HSE06 hybrid DFT predicts that the (110) Ta2VW3 surface in No. 123 (thickness t = 8.9 Å) has a calculated band gap of 0.00 eV.

r2SCAN+D3(BJ) gives an atomically thin sheet of Hf2ZrTiSe8 in No. 10 (layer number N = 1) an EA of 5.34 eV.

OFR2 predicts that Ga_In in AgInSe2 (AISe) in No. 166 (site fraction 1/7) (remark: doubtful: it includes the strain energy of another functional's geometry) has a ΔE_sub of 0.42 eV.

HSEsol gives the (100) BaMgAu surface in No. 129 (thickness t = 13.4 Å) (remark: doubtful) an electronic density of states near the Fermi level (within about 0.2 eV) of 0.696 states/eV per atom.

rVV10 predicts that an atomically thin sheet of Al3B5N5P3 in No. 8 (2-layer slab) (remark: doubtful) has a valence band maximum below the vacuum level of 5.03 eV.

DFT (PBEsol) gives Hf substituting for Lu in FrLuS2 in P63/mmc (1 in 8) an a of 3.933 Å, a length of lattice vector c of 16.09 Å, a doped-site bond distance d_avg, averaged over the 6 nearest neighbours of 2.596 Å and a relative change in volume per atom of -1.680 %.

TASK gives the (001) surface of ScAsSe in Pnma (13.6 Å film) a calculated band gap of 0.56 eV.

DFT (PBEsol) gives the (010) Zr2CrN3 surface in No. 71 (thickness t = 6.7 Å) a vacuum work function of 2.88 eV.

PET-OMAD-S (machine-learned potential) gives Sr8Cd2In2Sn3Si in No. 42 an atomic volume of 33.1 Å³/atom.

PET-OMat-S (machine-learned potential) gives Sr2AgGa in No. 123 a shear modulus (VRH average) of 19.12 GPa, an E_Hill of 47.01 GPa, an elastic stiffness constant C11 of 48.18 GPa, an elastic stiffness constant C12 of 18.53 GPa, an elastic stiffness constant C13 of 18.50 GPa and an elastic stiffness constant C33 of 53.43 GPa.

DFT (PBEsol) gives CsRbCd2SbAs in No. 44 a bulk modulus K of 20 GPa.

DFT (PBEsol) predicts that AlB3P2As2 in No. 156 (remark: without LO-TO splitting) has a highest-frequency Γ mode without LO–TO splitting of 728 cm-1.